DFT results

CdMg2STe2 (C222) by DFT-HSE06 → calculated energy band gap 1.41 eV
Li2Be2PAs (P-6m2) by vdW-DF-cx → calculated energy band gap 1.28 eV
orthorhombic BiLi2Rb4Sb (Amm2, No. 38), under uniaxial strain of -3% in the [001] direction by DFT-PBEsol → calculated energy band gap 0.59 eV
rhombohedral In2SSe (R3m, No. 160) by r2SCAN+rVV10 (remark: doubtful: the gap is so narrow that the bands may be crossed or inverted) → calculated energy band gap 0.11 eV
tetragonal Mg3PbSe4 (I-42m, No. 121) by DFT-PBEsol → calculated energy band gap 1.50 eV
rhombohedral GeSe6SiZn2 (R3, No. 146), under uniaxial strain of +0.75% in the [0001] direction by r2SCAN+D3(BJ) → calculated energy band gap 0.59 eV
LiSc2NbO6 (R3), +1.5% biaxial strain in the (0001) plane by PBEsol0+SOC → calculated energy band gap 6.23 eV
trigonal GeSiV (P3212, No. 153) by AM05 → calculated energy band gap 0.00 eV
Ca2N2S (C2/c), -0.8% uniaxial strain along [010] by DFT (LDA) → calculated energy band gap 0.00 eV
tetragonal GeLa4Ru4Si3 (I4mm, No. 107) by PBEsol+DMFT → calculated energy band gap 0.00 eV
monoclinic SSeSnZn (Cm, No. 8) by optB86b-vdW+U → calculated energy band gap 1.33 eV
orthorhombic Al4As4InSb (Imm2, No. 44), +1.5% isotropic strain within the (001) plane by r2SCAN+D3(BJ)-ATM → calculated energy band gap 1.32 eV